Calculated properties

AlN in #186, Al primary knock-on atom (PKA), WZ, 4 bonds to N, 192-atom cell, 0 K, knock-on ≈3° off [10-10], 59° from head-on with a bonded atom, impact parameter b = 0.5 Å to N 3.6 Å ahead; r2SCAN molecular dynamics (remark: not checked against measurements; a lower window of damage may have been missed; from the kinematics of one head-on collision with a free atom); minimum incident H ion energy to transfer the threshold displacement energy (any surviving defect) 670 eV; minimum incident He ion energy to transfer the threshold displacement energy (any surviving defect) 207 eV; minimum incident B ion energy to transfer the threshold displacement energy (any surviving defect) 114 eV; minimum incident F ion energy to transfer the threshold displacement energy (any surviving defect) 95.9 eV; minimum incident Ar ion energy to transfer the threshold displacement energy (any surviving defect) 96.6 eV; minimum incident As ion energy to transfer the threshold displacement energy (any surviving defect) 119 eV
BN, B primary knock-on atom (PKA), hexagonal BN structure, bonded to 3 N, 192-atom cell at 0 K, at r2SCAN+rVV10's lattice, kicked about 3° off [0001], 88° from pointing at a bonded neighbour, on a line that passes 0.2 Å from the N atom 3.2 Å ahead; r2SCAN molecular dynamics (remark: not checked against measurements; from the kinematics of one head-on collision with a free atom); minimum incident H ion energy to transfer the threshold displacement energy (any surviving defect) 120 eV; minimum incident He ion energy to transfer the threshold displacement energy (any surviving defect) 47.4 eV; minimum incident B ion energy to transfer the threshold displacement energy (any surviving defect) 37.4 eV; minimum incident F ion energy to transfer the threshold displacement energy (any surviving defect) 40.5 eV; minimum incident Ar ion energy to transfer the threshold displacement energy (any surviving defect) 55.8 eV; minimum incident As ion energy to transfer the threshold displacement energy (any surviving defect) 84.9 eV